Calculated properties

Compound, Symmetry, Case, Method, Remark, Result, observed
Ta₂CrOs, P4/mmm, -, PBEsol, -, elastic tensor component C13 176.6 GPa; elastic tensor component C33 489.2 GPa; elastic tensor component C44 92.88 GPa; Hill-averaged Poisson ratio 0.315; longitudinal acoustic velocity (polycrystalline average) 5.095 km/s; vt (polycrystal) 2.649 km/s, -
Mg₄CdSnS₆, P2/m, -, MACE-MPA-0 (machine-learned potential), without LO-TO splitting, highest-frequency Γ mode without LO–TO splitting 360 1/cm, -
Mg₇Sn, P6̄m2, -, vdW-DF2, doubtful, N(E) within ~0.2 eV of EF 0.445 states/eV per atom, -
Ti3Ru4Ni2Al3, P3m1, -, r²SCAN, -, calculated energy band gap 0.00 eV, -
La₄PbAsTe₂, P2/m, -, HSE06, -, N(E) within ~0.2 eV of EF 0.299 states/eV per atom, -
CdAl₄P₄S, R3m, -, PET-OMat-S (machine-learned potential), -, Hill shear modulus 40.77 GPa; E_VRH 103.8 GPa; elastic tensor component C11 136.8 GPa; elastic tensor component C12 48.94 GPa; elastic tensor component C13 40.53 GPa; elastic tensor component C33 154.0 GPa, -
Ta₅Ni, C2/m, -, PET-OMat-S (machine-learned potential), without LO-TO splitting, highest-frequency Γ mode without LO–TO splitting 177 1/cm, -
WO₃, P6₃22, -, HSE06, -, calculated direct band gap 2.514 eV; median of the energy distribution of optical transitions 5.328 eV, "WO3 (P21/c): smallest direct gap 3.5 eV (direct optical gap, photoelectrochemical)"
ordered Mo₀.₅W₀.₅N₂, P6̄m2, (112̄0) plane strained biaxially by +3%, HSE06, -, a-axis length 2.947 Å; lattice constant c 15.91 Å; mass per unit volume 9.547 g/cm3; ⟨dNN⟩ 1.652 Å; shortest W–neighbor distance in the first coordination shell 2.096 Å; maximum first-shell W–neighbour separation r_max 2.142 Å, -
NbMo₇, P4/mmm, at 20 GPa, r²SCAN, -, volume change -6.467 %, -
LaNiGa3, I4mm, "+1.5% uniaxial strain along [001], other dimensions held", PBEsol+DMFT, -, largest long-lived d-shell local moment in the paramagnetic state 0.047 Bohr magnetons; largest instantaneous d-shell magnetic moment 0.985 Bohr magnetons; effective mass enhancement 1.097, -
MgTi₄N₅, Immm, -, PET-MAD-S 1.6 (machine-learned potential), -, bulk modulus B 249 GPa, -
HfZr₂Rh₃, Immm, -, r²SCAN, -, calculated energy band gap 0.00 eV, -
Mg₅Sc₃, Cmmm, -, HSE06, -, average volume per atom 23.1 A^3/atom, -
Ir₁₂Co₂Ni, I4/m, "(001) plane strained biaxially by +1.6%, remaining dimensions unchanged", PBEsol+DMFT, -, calculated energy band gap 0.00 eV, -
AcMnTeO₆, P3̄1c, -, r²SCAN, -, average volume per atom 14.2 A^3/atom, -